Calculated properties

InAlNSb(11-20) surface [P3m1, #156], 5.8-Å-thick slab | r²SCAN | specific surface energy 0.40 J m⁻²
Y3AlO6 [R3, #146], Co replacing Al, substituted fraction x = 1/4 | LDA | total spin moment per cell 4 Bohr magnetons | maximum atom-resolved spin moment 2.951 Bohr magnetons
B1 LaSb(001) surface, 9.8-Å-thick slab | PBE (remark: doubtful) | average DOS within approximately ±0.2 eV of the Fermi level 0.082 states/eV per atom
GeBi2Te4 [R-3m, #166], nanosheet, 2-layer | LDA | directionally averaged hole effective mass (harmonic mean) 0.316 m_0
HfZrGeTiO8 [I-4] | r²SCAN | effective mass of electrons 2.29 m_0
ReWS4 [Pm, #6], nanosheet, 2-layer | PBE+D3(BJ) | cleavage energy 0.59 J m⁻²
Ba3Ge2 [P4_32_12, #96] | PBEsol | formation enthalpy -0.57 eV/atom
ZrSiC2 [R3m, #160], As replacing C (next to 1 Si), at a (0001) biaxial strain of +3.6% (ordered structure's axes), site fraction 1/14 | SevenNet-l3i5 (machine-learned potential) | substitutional energy 0.50 eV
NaAlGe(100) surface [P4/nmm, #129], 10.4-Å-thick slab | SevenNet-l3i5 (machine-learned potential) | specific surface energy 0.45 J m⁻²
Ta2W4C3N3 [Cm, #8] | WC (remark: doubtful: it includes the strain energy of another functional's geometry) | enthalpy of mixing ΔH_mix from the Amm2 end members TaW2N3 and TaW2C3 -165.8 meV/atom
HfTiN2 [Pmmn, #59] | SevenNet-0 (machine-learned potential) | Voigt–Reuss–Hill shear modulus 110.6 GPa | E_Hill 294.3 GPa | ν (Hill average) 0.331 | polycrystalline longitudinal sound velocity 6.663 km s⁻¹ | transverse elastic wave velocity in the polycrystal 3.352 km s⁻¹ | θ_D^el 507.4 K
SrZn2Ag(110) surface [P4/mmm, #123], 4.9-Å-thick slab | RPBE (remark: doubtful: it includes the strain energy of another functional's geometry) | specific surface energy 0.15 J m⁻²
BiSbTe3 [P2/m, #10] | SevenNet-0+D3(BJ) (machine-learned potential) | V/N 32.5 Å3/atom
InGa3Se4 [P3m1], Bi substituting for Se (site 4 of 4), 1 in 16 | LDA (remark: doubtful: it includes the strain energy of another functional's geometry) | substitutional energy 1.92 eV
AgGaSSe(010) surface [Cc, #9], 8.2-Å-thick slab | PBEsol | avg. NN distance r_NN 2.372 Å | z_max − z_min of the slab's atomic positions 7.277 Å | minimum distance between any two atoms 2.296 Å
Ag, (0001)-oriented film, around 7 angstroms thick, outermost silver swapped out for gold | PBE+D4 | electron work function 4.92 eV
Ga2AlAs2Sb(100) surface [Pmn2_1, #31], 4.1-Å-thick slab | HSE06@PBE | conduction band minimum below the vacuum level 3.37 eV
Pb2AlTaO6 [P4/mmm, #123], Nb replacing Ta, substituted fraction x = 1/4 | PBE | lattice constant a 3.986 Å | unit cell dimension c 7.903 Å | average distance from the dopant site to its 6 nearest neighbors 1.993 Å | relative variation of the volume per atom -0.078 %
MgCd2SeTe2 [P3m1], (11-20) surface, 6.7 Å film | r²SCAN | specific surface energy 0.33 J m⁻²
SnSi3 [P3m1] | LAK (remark: doubtful: it includes the strain energy of another functional's geometry) | formation enthalpy 0.20 eV/atom
GaN [R-3m], (11-20) surface, 9.4 Å film | PBEsol | conduction band minimum below the vacuum level 3.83 eV [experiment: GaN (P63mc): electron affinity 4.1 eV]
GeO2 [Pa-3, #205], neutral native O interstitial, supercell of 24 atoms, under oxygen-rich conditions | SevenNet-0 (machine-learned potential) | ΔE_f 2.65 eV
CuAl4(001) surface [Immm, #71], 14.0-Å-thick slab | r²SCAN | electron work function 4.00 eV
arsenopyrite FeAsS(010) surface, 5.6-Å-thick slab | r²SCAN+rVV10 (remark: doubtful: it includes the strain energy of another functional's geometry) | specific surface energy 1.53 J m⁻²